According to rev-vdW-DF2, atomic H on the Si-terminated NiSi2(111) surface (2.0 H atoms/nm², most stable site) has a smallest of the three hydrogen vibration frequencies in the rigid-lattice approximation of 518 1/cm, a H vibrational frequency (second highest of three modes, frozen lattice) of 531 1/cm and a H vib. freq. (fixed host, max. of 3 modes) of 2029 1/cm. At the HSE06 ΔSCF on r²SCAN geometries level, an O atom (of a hydroxyl; neighbours Ga at 1.86 Å (which has 4 O), Ga at 1.91 Å (4 O); H at 1.046 Å; 1.05 Å from the defect) at an O vacancy holding two H (charge +2; as one H on metal and a hydroxyl; the missing O was bonded to 1 In, 1 Ga and 1 Zn; nearest metals Zn at 1.9 Å, Ga at 2.0 Å, In at 2.5 Å, Ga at 2.7 Å and Ga at 3.1 Å) in InGaZnO4 in the amorphous state (remark: a learned potential made the glass; without the cell's charged background, about 0.2 eV higher per unit of positive charge) shows an O 1s chemical shift in binding energy, referenced to the average of all O sites in the defect-free film of 1.92 eV. At the PBEsol + Landauer transport level, O at the Σ11 (113)[1-10] STGB of Cu (fcc) (interstitial segregant, 4.72 atoms/nm² of boundary) (remark: the same calculation in r2SCAN missed its lab check on pure metals' clean boundaries; may not be converged) shows a solute-induced increase in specific grain boundary resistance of 0.596 fΩ m², an area-normalized resistance of 0.661 fΩ m², a ⟨R⟩, average electron reflection probability of 42.9 % and a Landauer conductance per unit area of 0.6488 ×10¹⁵ S/m². According to ωB97X-D3(BJ), the reactant complex of the gas-phase abstraction Hf(N(CH3)2)4 + H → Hf(CH3NCH2)(N(CH3)2)3 + H2 (2S+1 = 2) has a ΔS(298 K, 1 bar) relative to separated reactants of -114.0 J/(mol K), a Hf···H separation in the additional bonding contact between the reactants of 2.00 angstrom, a MBO of the extra Hf–H bond between the two reactants of 0.67, a N···H separation in the additional bonding contact between the reactants of 1.96 angstrom, a MBO of the extra N–H bond between the two reactants of 0.17 and a q_Hirshfeld (first reactant fragment) of 0.10 e. At the harmonic transition-state theory on rev-vdW-DF2 level, dissociation of adsorbed SiClF3 into adsorbed SiClF2 and an adsorbed F atom on Si-terminated IrSi(011) (axes b < a < c) (remark: this method missed its lab check on barriers) shows a log10(k_f/s⁻¹) at 200 °C of 5.2, a log10(k_f/s⁻¹) at 300 °C of 6.3, a log10(k_f/s⁻¹) at 400 °C of 7.2, a log10(k_rev/s⁻¹) at 300 °C, per site at unit coverages of -5.5 and a log10 of the reactive uptake coefficient per gas-surface collision at T = 300 °C of -7.0. According to HSE06 ΔSCF on r²SCAN+rVV10 geometries, a B atom (bonded to 3 Cl, and to O of the surface) of intact adsorbed BCl3 on dried amorphous SiO2 surface with strained, exposed Si and a free OH density of 1.4 nm⁻² (surface coverage 0.69 nm⁻²) (remark: not checked against measurements; one small patch, and a learned potential made the glass; the surface is metastable, as it has a lower form; at best metastable, as a reacted form is lower) has a B 1s CLS relative to B coordinated to 3 Cl in an isolated BCl3 molecule of -1.13 eV. According to DFT (r2SCAN), an O atom (bonded to 1 In, 1 Ga and 1 Zn; 3.31 Å from the defect) at an O vacancy holding one H (charge +1; as H on metal; the missing O was bonded to 1 Ga and 2 Zn; nearest metals Zn at 1.7 Å, Zn at 1.8 Å, Ga at 2.6 Å, Zn at 3.1 Å and Ga at 3.2 Å) in amorphous In-Ga-Zn-O (In:Ga:Zn = 1:1:2) (remark: such values missed their lab check; a learned potential made the glass) has a nuclear quadrupole coupling constant C_Q of ¹⁷O of 6.03 MHz and an asymmetry η_Q of the quadrupole coupling tensor of 0.15. At the DFT-PBEsol level, AlN (wurtzite), Zr content 6.25% of cation sites, compensating cation vacancies 2.08% of cation sites ((0001) film, 0% biaxial strain, one Al44Zr3N48 SQS) (remark: the same calculation in HSE06 missed its lab check) shows a calculated E_g (counting any defect levels) of 2.43 eV. According to HSE06 (relaxed in HSE06), one excess H2O in molecular or dissociated (2 OH) form in a-InGaZnO (In/Ga/Zn = 2/1/2) (at a site beside a void where it rests at charge 0 as a whole molecule, with O bonded to Zn at 2.07 Å) (remark: a learned potential made the glass; not checked against measurements, and a related check on crystals missed; one site in one model; the glass itself moved as HSE06 relaxed it) has an energy difference ΔE (two hydroxyls minus intact molecule) of -0.01 eV. According to a collision-limit estimate on ωB97M-V//PBE0-D3(BJ), the gas-phase reaction GeH2Me2 → GeHMe2 + H (remark: not checked against measurements) has a log10(k∞,max/s⁻¹) at 200 °C of -21.9, a log10(k∞,max/s⁻¹) at 300 °C of -15.1 and a log10(k∞,max/s⁻¹) at 400 °C of -10.3. At the RPBE//rev-vdW-DF2 level, COOH(ads) on Br-precovered Mo(110) with an Br areal density of 5.3 × 10^14 cm⁻² (surface cell area 1.12 nm²) (remark: the same calculation in rev-vdW-DF2 missed its lab check on clean surfaces; the layer rearranges into a higher form than its reference, and a lower one may exist) shows a formation energy taking H2O(g), CH4(g) and H2(g) as reference states of 2.12 eV and a change in adsorption energy relative to the clean surface (positive = weaker binding) of 0.58 eV. According to DD-PBE0, one excess H2O in molecular or dissociated (2 OH) form in a-InGaZnO (In/Ga/Zn = 2/3/1) (at a site beside a void where it rests at charge 0 as two hydroxyls, with O bonded to Ga at 2.03 Å, In at 2.29 Å, In at 2.57 Å, and O bonded to Zn at 2.08 Å, In at 2.16 Å, Ga at 2.28 Å, Fermi level at the conduction band minimum, against water vapour) (remark: a learned potential made the glass; not checked against measurements, and a related check on crystals missed; without dispersion; one site in one model) has a defect formation energy, q = 0 of -0.68 eV. According to DFT (r2SCAN), a monovacancy neighboring interstitial fluorine in Si (Cs geometry, charge q = -1) (remark: the ground state's spin is unsure) has a d(F–Si) at the defect (64-atom host supercell, 1 k-point) of 1.627 angstrom and a total spin moment m_spin of 2 Bohr magnetons. According to hybrid DFT (HSE06), interstitial titanium in GaN (charge +1, spin 3/2, about C3v symmetry, nucleus: N with 4 Ga at 1.92 to 2.05 Å and 1 Ti at 2.18 Å, 2.18 Å from the atom with the most spin, mean of 3 alike) (remark: the ground state is unsure) has an integrated p spin density inside the atomic PAW sphere of 0.060 electrons. According to RPBE, W [Im-3m, No. 229] (shear plane (110), shear direction [1-10], remaining stresses zero) (remark: the same calculation in r2SCAN missed its lab check) has a τ_ideal (true shear stress, first peak) of 17.9 GPa. According to B2GP-PLYP-D3(BJ)//ωB97X-D3(BJ), gaseous ClO3 (name: chlorine trioxide) (remark: not checked against measurements) has an IP_vert of 11.92 eV, an IE_ad of 10.94 eV, a vertical electron affinity EA_v of 3.33 eV and an anion vertical detachment energy of 4.48 eV. At the RPBE//rev-vdW-DF2 level, the reaction MoHCp2* → MoCp2* + H* on Si-terminated tetragonal MoSi2(112) (remark: this method puts whole depositions too far uphill) shows a reaction energy with each species adsorbed separately of -0.48 eV. According to rev-vdW-DF2, the surface reaction SiCl2F2(ads) → SiCl2F(ads) + F(ads) on C49-TiSi2(021) with Si termination (lattice parameters a < c < b) has a r(Si···F) of the scissile bond in the transition structure of 1.69 angstrom, a magnitude of the TS imaginary frequency with the slab atoms held fixed of 90 1/cm, a Bader charge on the adsorbate in the transition state (net) of -0.36 e and an E_ZPE(TS) − E_ZPE(IS) of -0.04 eV. At the transition-state theory on rev-vdW-DF2//r²SCAN+rVV10 level, the reaction [CH3S]* + Ru(EtCp)2 → EtCp* + [CH3S]Ru(EtCp) (Ru(EtCp)2 = bis(ethylcyclopentadienyl)ruthenium) at a full inhibitor layer of methanethiol (bound by MeSH → CH3S* + ½ H2; 6.3 per nm²), less one molecule per cell, on pristine Ru(0001) (1.57 nm² supercell, gas pressure 10 Pa) (remark: not checked against measurements; no saddle was found; the products lie above the transition state; with estimated vibrations) shows a log10 of the net rate per site in s⁻¹ at 150 °C, ignoring competing reactions of -41.1, a log10 of the net rate per site in s⁻¹ at 250 °C, ignoring competing reactions of -32.7 and a log10 of the net rate per site in s⁻¹ at 350 °C, ignoring competing reactions of -27.0. According to optB88-vdW//rev-vdW-DF2, H atom transfer from adsorbed W(CH3)2 to the Si-terminated (112) surface of tetragonal WSi2, leaving W(CH2)(CH3)* (remark: the same calculation in rev-vdW-DF2 missed its lab check; the barrier may be too low, as DFT didn't follow the whole path) has an E_TS − E_IS, with the adsorbed reactant as initial state of 0.65 eV. According to r²SCAN with HSE06 band edges, interstitial chromium in monoclinic Ga2O3 (remark: a lower state may be missing; a further charge may be stable) has a maximum stable charge state of 4 e and a minimum stable charge q_min of 0.00 e. At the r²SCAN-D4/SMD//B3LYP-D4 level, the Sn–O bond-breaking reaction of the SnO2 model cluster Sn(OH)3-OSn(OH)3 with AcOH in water (3 additional explicit H₂O, etchant at 1 mol L⁻¹, path starting with binding of the new group at the metal center) (remark: this method missed its lab check; the change with temperature is unreliable; the metal has fewer neighbors than in many solids, so may react far more easily than its film; the metal may hold too few waters; ωB97M-V's barriers on metals are below measured ones; forms with a further bridge, which can be much lower, were left out) shows a common logarithm of the transition-state theory (TST) rate per bond per second in 1 molar etchant at 80 °C of 6.1. At the transition-state theory on HSE06-D3(BJ)//r²SCAN+rVV10 level, the reaction O-H* + Mo(NMe2)4 → O-Mo(NMe2)3* + HNMe2 (Mo(NMe2)4 = tetrakis(dimethylamido)molybdenum) at a full inhibitor layer of (dimethylamino)trimethylsilane (bound by SiMe3(NMe2) + H* → SiC3H9* + C2H7N; 2.7 per nm²) on a-Al2O3 with a surface OH coverage of 7.2 per nm² (1.11 nm² supercell, gas pressure 10 Pa) (remark: not checked against measurements; one patch of a glass that a learned potential made; the slab has a lower form; with estimated vibrations) shows a log10 of the net rate per site in s⁻¹ at 150 °C, ignoring competing reactions of -27.6, a log10 of the net rate per site in s⁻¹ at 250 °C, ignoring competing reactions of -23.4 and a log10 of the net rate per site in s⁻¹ at 350 °C, ignoring competing reactions of -20.4. According to DFT-PBEsol, randomly placed Si vacancies in V3Si [Pm-3n] (6.2 per 100 lattice sites, or 25% of the Si sites) (remark: many defects may have changed form on relaxing) has a volumetric mass density of 5.93 g/cm³ and a (V − V_perfect)/V_perfect at equal number of lattice sites (uncertainty ≥ 0.5 pp) of -3.1 %. According to hybrid DFT (HSE06), wurtzite Al0.75Sc0.25N co-doped with Zn (4.17% of cation sites) and Si (4.17% of cation sites) (zero external stress, random alloy modelled by one Al32Sc12Si2Zn2N48 SQS) has a longitudinal acoustic velocity along c (open circuit) of 9.19 km s⁻¹. At the r²SCAN-D4//PBE0-D3(BJ) level, the gas-phase reaction Hf(vinyl)4 → HfH(vinyl)3 + C2H2 (remark: not checked against measurements) shows a heat of reaction at 298 K (ΔH, negative if exothermic) of 195.4 kJ mol⁻¹. At the hybrid DFT (HSE06) level, a silicon-for-phosphorus substitution in InP (ground-state configuration in each charge state) shows an ε(0/-1) − E_VBM at ΔV/V = -1.5% (hydrostatic) of 0.170 eV, an ε(0/-1) − E_VBM at ΔV/V = +1.5% (hydrostatic) of 0.178 eV, a thermodynamic transition level 0/-1 above the valence band edge for -2% biaxial strain on (001), in the most stable defect orientation of 0.159 eV, a thermodynamic transition level 0/-1 above the valence band edge for +2% biaxial strain on (001), in the most stable defect orientation of 0.118 eV, an ε(0/-1) − E_VBM for the lowest-energy orientation under [110] uniaxial stress at -1% strain of 0.162 eV and an ε(0/-1) − E_VBM for the lowest-energy orientation under [110] uniaxial stress at +1% strain of 0.160 eV. According to r²SCAN+rVV10, monoclinic P21/c ZrO2 with 12.5% cation-site Yb doping and 3.12% of O sites vacant for charge compensation (zero external stress, random alloy modelled by one Zr28Yb4O62 SQS) has a Z*(Yb), mean of 3.82 e, a Z*(Zr), mean of 5.22 e and a Z*(O), mean of -2.60 e. At the transition-state theory on ωB97M-V//PBE0-D3(BJ) level, the gas-phase reaction Hf(NHEt)(NMe2)3 → HfH(NMe2)3 + HN=CHMe (remark: not checked against measurements; the saddle lies below the separated products) shows a log10 of the high-pressure-limit rate constant in s⁻¹ at 200 °C of -5.1, a log10 of the high-pressure-limit rate constant in s⁻¹ at 300 °C of -1.9 and a log10 of the high-pressure-limit rate constant in s⁻¹ at 400 °C of 0.3. At the ωB97M-V/SMD//B3LYP-D4 level, the third transition state in the aqueous cleavage of the Si-N bond of Si(NH2)(OH)2-NH2 (a cluster model of silicon nitride) by H3PO4 (3 further explicit waters, etchant at 1 mol/L, associative path; at this point: Si-N breaks) shows a WBI of the Si–N bond to the leaving group of 0.10, a partial charge on the central Si from IAO population analysis of 1.92 e and an IAO charge q(N) of the leaving atom of -0.85 e. According to DFT-PBEsol, h-BN-like AlN with 16.7% Sc substitution on the cation sublattice, layers constrained to be planar (epitaxial constraint: wurtzite-phase (0001), biaxial strain 0%, single quasirandom configuration, Al40Sc8N48) (remark: not checked against measurements) has a ΔE vs. wurtzite film of 288.5 meV per formula unit. At the DFT-PBEsol level, Ni3Si [Pm-3m, No. 221] shows a length of lattice vector a of 3.4611 angstrom. In the lab, Ni3Si (Pm-3m) shows a = 3.5 Å (L1_2).